Calculated properties

r2SCAN+D3(BJ)-ATM run on SnTi2Ca2O8 [C2/m, No. 12], +3% uniaxial strain along [001] (remark: doubtful) finished: CBM effective mass = 2.15 m_e
r²SCAN run on ordered Ga0.8Al0.2P [R3m, No. 160], +2.4% biaxial strain in the (0001) plane, other dimensions held finished: CBM effective mass = 0.20 m_e
DFT-LDA run on GeI2 [P63mc, No. 186], on the lattice of GeAt2 finished: CBM effective mass = 0.29 m_e
r²SCAN run on Ga3AlAg4S8 [C2, No. 5] finished: CBM effective mass = 0.20 m_e
rVV10 run on C6H11AuCl2S3 [P212121, No. 19] finished: CBM effective mass = 1.71 m_e
TASK run on Hg3BeTe3S [R3m, No. 160] finished: CBM effective mass = 0.09 m_e
GGA-PBEsol run on RhLuLiSb [F-43m, No. 216], on the lattice of LiScRhSb finished: CBM effective mass = 0.39 m_e
SCAN+rVV10 run on LiRb2NF6 [Fm-3m, No. 225] finished: CBM effective mass = 1.93 m_e
r²SCAN run on WAlInO6 [P-31c, No. 163], +2.4% biaxial strain in the (11-20) plane finished: CBM effective mass = 0.95 m_e
GGA-PBEsol run on SnOs2Zr [Fm-3m, No. 225] (remark: doubtful) finished: CBM effective mass = 0.53 m_e
DFT-LDA run on NiCs2F6 [Fm-3m, No. 225] finished: CBM effective mass = 3.41 m_e
r²SCAN run on Bi2Ba5OSe [P4/mmm, No. 123] finished: CBM effective mass = 0.25 m_e